At the LDA level, delta′-NNb (P6₃/mmc, No. 194) shows a density of states within about 0.2 eV of the Fermi level of 0.203 states/eV per atom and a mean Fermi velocity of 4.735 10⁵ m/s.

According to optB88-vdW, the (100) facet of α-Si₂W (thickness t = 8.1 Å) has a density of states within about 0.2 eV of the Fermi level of 0.583 states/eV per atom.

At the WC level, the (110) facet of PW (I4₁md, No. 109) (thickness t = 5.7 Å) shows a density of states within about 0.2 eV of the Fermi level of 0.795 states/eV per atom.

According to WC, the (111) facet of NaTl-type CdLi (thickness t = 7.8 Å) has a density of states within about 0.2 eV of the Fermi level of 0.373 states/eV per atom.

According to LDA, the (001) facet of B1 NZr (thickness t = 6.8 Å) has a density of states within about 0.2 eV of the Fermi level of 0.317 states/eV per atom.

At the PBEsol level, the (100) surface of FeCoB2 (Pmn21) (9.0 Å film) shows a density of states within about 0.2 eV of the Fermi level of 0.625 states/eV per atom, a spin polarisation near the Fermi level of -52.07 % and a largest spin moment on one atom of 2.058 μB.

At the PBEsol level, the (100) facet of FeB-type SiTi (Pnma, No. 62) (thickness t = 12.9 Å) shows a density of states within about 0.2 eV of the Fermi level of 0.531 states/eV per atom.

According to PBEsol, the (112̄0) facet of hcp Cu (thickness t = 5.1 Å) has a density of states within about 0.2 eV of the Fermi level of 0.340 states/eV per atom.

According to PBEsol, a (0001)-oriented film of Fe₃Re (~10 Å slab cut parallel to {0001} of the hexagonal parent structure, with Ir occupying the outermost Fe sites) (remark: doubtful) has a density of states within about 0.2 eV of the Fermi level of 0.873 states/eV per atom.

At the PBEsol level, the (010) facet of Si₄TiV (Amm2, No. 38) (thickness t = 6.9 Å) shows a density of states within about 0.2 eV of the Fermi level of 0.533 states/eV per atom.

According to PBEsol+SOC, a (111)-oriented film of AlSc₃ (~10 Å thick, outermost Sc replaced by Zr) has a density of states within about 0.2 eV of the Fermi level of 1.334 states/eV per atom.

At the r²SCAN level, CoNiCu (I4mm) shows a density of states within about 0.2 eV of the Fermi level of 0.731 states/eV per atom, a mean Fermi velocity of 3.717 10⁵ m/s, a spin polarisation near the Fermi level of -62.49 % and a largest spin moment on one atom of 1.961 μB.